Computed values

With r2SCAN with a full core hole, we obtain for an O atom (of a hydroxyl; neighbours In at 2.25 Å (which has 6 O), In at 2.27 Å (6 O), In at 2.28 Å (6 O); H at 0.983 Å; 0.98 Å from the defect) at interstitial H (charge +1; as a hydroxyl; nearest metals In at 2.8 Å, In at 2.9 Å, In at 2.9 Å, In at 3.0 Å and In at 3.0 Å) in a-InGaZnO (In:Ga:Zn = 10:1:1) (1 eV broadening, energy scale calibrated to ZnO's measured peak) (remark: not checked against measurements; a learned potential made the glass; includes a lasting rearrangement of the glass) a peak cross-section of the O K-edge absorption (1st of 3 peaks) of 0.84 Mb, a peak cross-section of the O K-edge absorption (2nd of 3 peaks) of 1.17 Mb and a peak cross-section of the O K-edge absorption (3rd of 3 peaks) of 0.52 Mb.
Calculations on the TS for gas-phase protolytic ligand exchange between MoI₄ and HN(CH₃)₂ forming Mo(N(CH₃)₂)I3 with release of HI (triplet path) with ωB97X-D3(BJ) yield a H-I distance (forming bond) of 1.82 Å and a H-I Mayer bond order (forming bond) of 0.73.
With DD-PBE0 on HSE06 geometries, we obtain for the Fe-S pair (Fe_Ga–S_O) in β-gallium(III) oxide (charge 0, spin 5/2, on the O site with 3 Ga at a mean 1.91 Å and the Ga site with 6 O at a mean 2.00 Å, about C1 symmetry, nucleus: O with 2 Ga at 1.84 Å and 1 Fe at 1.94 Å, 1.94 Å from the atom with the most spin) an isotropic ¹⁷O hyperfine coupling a of -16.2 MHz, an axial ¹⁷O hyperfine coupling b (A∥ = a + 2b) of -1.72 MHz, a quadrupole coupling eQVzz/h of ¹⁷O of 5.73 MHz and a net spin on the atom (in its Voronoi cell) of 0.119 electrons.
Calculations on BH3 adsorbed on Ru(10-15) precovered with 11.8 B per nm² (1.35 nm² cell) with optB88-vdW//rev-vdW-DF2 (remark: the same calculation in rev-vdW-DF2 missed its lab check on clean surfaces) yield an adsorption energy (negative if bound) of -2.49 eV and a change in adsorption energy from the clean surface (positive if weaker) of 0.14 eV.
With PBE0-D3(BJ)/SMD//B3LYP-D4, we obtain for acid hydrolysis of the B-O bond in B(OH)₂-OSi(OH)₃ (a borosilicate glass cluster model) with H₃O⁺ in aqueous solution (4 further explicit waters, etchant at 1 mol/L, associative path) (remark: this method missed its lab check; the change with temperature is unreliable; probably too high, as the hydronium must stay beside the bond) a log10 of the Eyring rate per bond in s⁻¹ (80 °C, 1 mol/L of etchant) of 2.1 and a log10 of the Eyring rate per bond in s⁻¹ (160 °C, 1 mol/L of etchant) of 2.1.
Calculations on WOF₄* dissociation into WF₄* and O* on the Si-terminated (112) surface of tetragonal WSi₂ with 6.4 preadsorbed Cl atoms per nm² (1.24 nm² cell) with optB88-vdW//rev-vdW-DF2 (remark: the same calculation in rev-vdW-DF2 missed its lab check on clean surfaces' barriers; the surface itself rearranges; the layer has a lower arrangement that the search missed; the saddle has no imaginary mode on a rigid slab; may include a further rebuilding of the surface) yield an activation barrier from the adsorbed reactant of 1.76 eV.
Calculations on Co_Ni at the Σ5(210)[001] STGB in NiAl (CsCl structure) (5.45 solute atoms per nm²) with r2SCAN + Landauer transport (remark: this method missed its lab check on pure metals' clean boundaries; the solute hardly binds there; the solute's site lies off the boundary plane; what a magnetic solute adds depends strongly on the functional; the functionals differ on the solute's moment; may not be converged) yield a specific resistance added to the clean boundary's of 0.35 fΩ m², a specific resistance of 1.17 fΩ m², a mean electron reflection probability of 54.3 % and a Landauer conductance per area of 0.4649 ×10¹⁵ S/m².
With PBEsol ΔSCF on r2SCAN geometries, we obtain for a Ti atom (bonded to 5 N at 1.98 to 2.25 Å and 1 Si at 2.98 Å; 2.2 Å from the defect's centre; in the electrode's outer plane) at an O vacancy (2.0 Å into the amorphous SiO2 from the electrode's outer plane) in a stack of amorphous SiO₂ sandwiched between TiN(001) electrodes with 1.7 additional O atoms/nm² (remark: atoms' shifts narrowly missed their lab check; one small model of the interface) a core-level Ti 2p3/2 binding energy (from the Fermi level, calibrated to one measured line) of 455.42 eV, a core-level Ti 2p binding-energy shift (relative to the mean line inside the electrode without the defect) of -0.12 eV, an initial-state part of the Ti 2p shift (relative to the mean line inside the electrode without the defect) of -0.13 eV and a final-state (screening) part of the Ti 2p shift (relative to the mean line inside the electrode without the defect) of 0.01 eV.
With B3LYP-D4/C-PCM, we obtain for the aqueous Al–N cleavage intermediate of AlF₂(H₂O)-NHAl(OH)₂(H₂O) (cluster model for AlN) with HCl as the attacking reagent (3 further explicit waters, etchant at 1 mol/L, its parts already together, a path on which the metal first binds the new group; at this point: with the bond whole and a new group other than water on the metal) a Al-N distance (bond to the leaving group) of 1.988 Å, a Al-Cl distance (new bond) of 2.351 Å and an angle between the new bond and the bond to the leaving group of 94 degrees.
With rev-vdW-DF2 on r2SCAN+rVV10 geometries, we obtain for the reaction P-O + CH3OH → P-OCH3 + H-O of one molecule with one P-O bond in phosphosilicate glass (P/Si molar ratio 0.125, simulated as Si₃₂P₄O₇₄) (at one 1.58 Å bond picked as typical, with the attacked P bonded to 4 O, and the leaving O to 2 P at an angle of 132° to the bond) (remark: not checked against measurements; the glass is a bond-switching model) an energy of the molecule beside the bond before it reacts (relative to the free gas and the empty glass) of -0.15 eV.
Calculations on one impact of a neutral 50 eV Ar atom on single layer of MoS₂ (incident at 55° from the normal, on a line that passes 1.18 Å from S at the top and 1.53 Å from S at the top, slab at 0 K, depths below the host's highest atom, negative above it) with r2SCAN molecular dynamics (remark: one trajectory, not a mean) yield a gain in potential energy (at 139.5 fs) of 11.75 eV and a gain in potential energy (at 679.6 fs) of 7.31 eV.
With r2SCAN+rVV10, we obtain for the reaction Si-O + HF → Si-F + H-O of one molecule with one Si-O bond in amorphous Na2Si2O5 (at one 1.57 Å bond picked for a low transition state, with the attacked Si bonded to 4 O, and the leaving O to 1 Si and 3 Na at angles of 94°, 99° and 127° to the bond, at the transition state) (remark: a learned potential made the glass; other bonds change too; the attacked bond doesn't fully break; a higher saddle may lie on the way) a distance from the attacked Si to the leaving O of 1.65 Å, a distance from the attacked Si to the molecule's F of 2.46 Å, a distance from the molecule's F to the transferred H of 1.66 Å and a distance from the leaving O to the transferred H of 1.00 Å.
With LAK on r2SCAN geometries, we obtain for an O atom (bonded to 2 In and 2 Zn; 3.18 Å from the defect) at an O vacancy holding one H (charge -1; as H on metal; the missing O was bonded to 1 In, 1 Ga and 2 Zn; nearest metals Ga at 1.7 Å, Zn at 1.9 Å, Zn at 1.9 Å, In at 2.6 Å and Ga at 3.2 Å) in amorphous In-Ga-Zn oxide (In:Ga:Zn = 4:2:3) (remark: such values missed their lab check; a learned potential made the glass; metals trap two of the electrons, and in HSE06 such forms are almost never as stable as charge +1) a quadrupole coupling C_Q of ¹⁷O of 2.33 MHz.
With LC-ωPBE, we obtain for an N(Si)2(Ga) dangling-bond defect near the interfaces of Si₃N₄ with the polar faces of Al₀.₂₅Ga₀.₇₅N (1.1 Å into the amorphous Si3N4 from interface 1, the metal face, (0001), of Al0.25Ga0.75N against Si3N4, total charge 0, reaction: N• + H2 → N-H + H) (remark: one path at one site in one model; not checked against measurements) a reaction energy from separated reactants to separated products of 0.13 eV.
With r2SCAN+rVV10, we obtain for the reaction O-AlH2(NMe3)* + H2O → O-AlH(OH)(NMe3)* + H2 (co-reactant's ligand exchange; following O-H* + AlH3(NMe3) → O-AlH2(NMe3)* + H2; the grafted Al is bonded to one O of the surface) on α-cristobalite SiO2(101) with 4.9 single silanols per nm² (1.63 nm² cell) a lower bound on the transition state's imaginary frequency of 546 cm-1.
With HSE06 on r2SCAN geometries, we obtain for an In atom (bonded to 7 O at 2.15 to 2.50 Å) in amorphous indium-zinc oxide (2:1 In:Zn) (defect-free, quenched sample 4) (remark: such values missed their lab check, which had only other elements; a learned potential made the glass) a quadrupole coupling C_Q of ¹¹⁵In of 141 MHz.
With r2SCAN molecular dynamics, we obtain for a struck Si lattice atom in disilicon dinitride oxide (sinoite structure, axes c < b < a, bonded to 3 N and 1 O, 200-atom cell at 0 K, kicked about 3° off [010], 31° from pointing at a bonded neighbour, on a line that passes 0.9 Å from the N atom 1.5 Å ahead, one trajectory after a recoil of 51.4 eV) a potential energy over the perfect crystal's (at 3.6 fs) of 10.11 eV, a potential energy over the perfect crystal's (at 4.84 fs) of 14.16 eV, a potential energy over the perfect crystal's (at 7.62 fs) of 13.50 eV, a potential energy over the perfect crystal's (at 10.89 fs) of 18.31 eV, a potential energy over the perfect crystal's (at 16.4 fs) of 23.45 eV and a potential energy over the perfect crystal's (at 24.82 fs) of 26.67 eV.
With r2SCAN+rVV10, we obtain for the reaction Co(OCH3)* + Cl* + CH3OH(g) → Co(OCH3)2* + HCl(g) at the added Co atom (originally bonded to 4 Cl) on CoCl₂(101̄4) slab with one more CoCl₂ unit (1.49 nm² cell) (remark: not checked against measurements) a reaction energy of the ligand's uptake of 0.39 eV.
Calculations on vacancy-mediated In diffusion in titanium diboride [P6/mmm] (on Ti's site, paired with a vacancy of Ti) with RPBE on r2SCAN geometries (remark: not checked against measurements; activation energies built on it missed their lab check) yield a migration barrier (within the (001) plane) of 5.42 eV, a upper bound on the migration barrier (in all three dimensions) of 8.35 eV and a top of the highest hop in which the guest moves (above the lowest guest-vacancy pair) of 1.19 eV.
With rev-vdW-DF2, we obtain for loss of one H atom from adsorbed CH₂CHCH to the surface, forming CHCHCH* and H*, on Si-terminated Mo₅Si₃(110) a C-H distance in the transition state (breaking bond) of 1.58 Å, a magnitude of the transition state's imaginary frequency (rigid slab) of 1036 cm-1, a net Bader charge on the adsorbate in the transition state of -1.56 e and a zero-point correction to the forward barrier of -0.15 eV.
Calculations on interstitial F at the (112)[11̄0] symmetric tilt grain boundary in C11b MoSi₂ (one solute atom per 0.82 nm²) with RPBE (remark: not checked against measurements; on the faces it's nearly two separate defects) yield a Rice-Wang change in the work of separation per solute atom (negative if embrittling) (solute left where the cleavage finds it) of -3.07 eV.
Calculations on the reaction O-InMe2* + OH → O-InMe(OH)* + Me (ligand's substitution by a radical; following O-H* + InMe3 → O-InMe2* + CH4; the grafted In is bonded to one O and one OH of the surface) on hydroxylated In₂O₃ (bixbyite) (111), 3.4 bridging OH/nm^2 (1.78 nm² cell) with rev-vdW-DF2//r2SCAN+rVV10 (remark: not checked against measurements; other bonds change too) yield a reaction energy (from the separated reactants to the separated products) of -1.36 eV and a desorption energy of the gaseous product of 0.19 eV.
With PBEsol on rescaled r2SCAN geometries, we obtain for Cl trapped at a vacancy of Al in TiAl [P4/mmm] (remark: not checked against measurements; run without spin, though r2SCAN would give the crystal moments) a log10 of the vacancies per host atom needed to trap half of the Cl (100 °C) of -45.0, a log10 of the vacancies per host atom needed to trap half of the Cl (400 °C) of -25.3 and a log10 of the vacancies per host atom needed to trap half of the Cl (800 °C) of -16.2.
Calculations on one impact of a neutral 25 eV Ar atom on (0001) face of β-Si₃N₄ with 6.0 × 10¹⁴ OH/cm² and 6.0 × 10¹⁴ NH/cm² (incident along the normal, on a line that passes 1.51 Å from H 1.1 Å above the top and 0.44 Å from H 0.5 Å above the top, slab at 0 K, depths below the host's highest atom, negative above it) with r2SCAN molecular dynamics (remark: one trajectory, not a mean) yield a gain in potential energy (at 217.4 fs) of 5.52 eV and a gain in potential energy (at 258.2 fs) of 5.39 eV.